Relaxed structures from a DFT study of the gas-phase protolysis PtF6 + (CH3)3CNH2 → Pt((CH3)3CNH)F5 + HF

They can include metastable forms and fragments. Learned potentials proposed many of the starting structures.

A free molecule (4 C, 5 F, 10 H, 1 N and 1 Pt atoms, triplet), relaxed in ωB97X-D3(BJ):
21
pbc="F F F"
Pt -1.704 -1.116 1.128
C 0.199 1.735 0.116
H -0.62 2.2 -0.452
H 1.086 2.383 0.052
H -0.102 1.646 1.167
C 0.568 0.358 -0.477
C 0.988 0.485 -1.945
H 1.232 -0.5 -2.374
H 1.885 1.117 -2.021
H 0.193 0.954 -2.547
C 1.67 -0.321 0.361
H 2.579 0.296 0.295
H 1.373 -0.407 1.414
H 1.895 -1.324 -0.029
N -0.619 -0.473 -0.412
H -1.002 -0.797 -1.302
F -0.589 -2.604 1.303
F -0.705 -0.214 2.429
F -2.807 -1.783 2.518
F -2.819 0.374 0.956
F -2.702 -2.011 -0.179

The products' complex (4 C, 6 F, 11 H, 1 N and 1 Pt atoms, triplet), relaxed in ωB97X-D3(BJ):
23
pbc="F F F"
Pt -1.44 -1.054 1.311
F -0.04 -2.212 1.718
F -2.872 0.051 0.86
F -2.452 -1.815 2.726
F -2.044 -1.395 -2.243
F -2.14 -2.358 0.115
F -0.798 0.224 2.501
C 1.328 0.428 -1.708
H 1.625 -0.606 -1.938
H 0.587 0.756 -2.454
H 2.215 1.071 -1.801
C 0.769 0.532 -0.282
C 1.795 0.063 0.753
H 1.412 0.156 1.777
H 2.077 -0.984 0.576
H 2.694 0.689 0.66
C 0.305 1.984 0.014
H 1.186 2.639 -0.065
H -0.112 2.062 1.026
H -0.448 2.317 -0.716
N -0.44 -0.264 -0.227
H -2.264 -1.923 -1.483
H -0.943 -0.36 -1.119

The reactants' complex (4 C, 6 F, 11 H, 1 N and 1 Pt atoms, triplet), relaxed in ωB97X-D3(BJ):
23
pbc="F F F"
Pt -0.528 -2.558 1.74
F 0.466 -3.719 2.781
F 0.105 -1.082 2.745
F -1.994 -2.76 2.914
F -1.488 -1.292 0.709
F 0.99 -2.308 0.51
F -1.179 -3.931 0.684
C 0 0.144 -1.911
H -0.813 -0.566 -1.705
H 0.908 -0.424 -2.163
H -0.275 0.762 -2.778
C 0.235 1.048 -0.698
C -1.024 1.826 -0.291
H -0.836 2.451 0.596
H -1.323 2.485 -1.119
H -1.847 1.131 -0.071
C 1.418 2.023 -0.952
H 1.615 2.652 -0.071
H 1.138 2.674 -1.793
H 2.334 1.475 -1.218
N 0.646 0.227 0.409
H 0.983 -0.768 0.308
H 0.472 0.511 1.375
